Simulation summary

HISS gives Mg on Si's site next to Si on N's site in β-Si3N4 (space group P63/m) (on the N site with 3 Si neighbours at a mean 1.74 Å, net spin 0 μB at charge -1 and 1 μB at charge -2, in a metastable form at charge -1) (remark: from an extrapolated curve; such barriers missed their lab check, and real ones can be far lower) a classical barrier for electron capture at charge state -1 (configuration-coordinate diagram) of 0.07 eV.
PBEsol on HSE06 geometries gives C on Si's site next to N on C's site in 3C-SiC (space group F-43m) (3C polytype, charge 0, spin 1/2, about C3v symmetry, nucleus: C with 3 C at 1.56 Å, part of the defect and with the most spin) a carbon-13 contact hyperfine coupling of 31.0 MHz, a ¹³C anisotropic hyperfine parameter b (A∥ = a + 2b) of 23.6 MHz and a N↑ − N↓ in the atom's Voronoi cell of 0.221 electrons.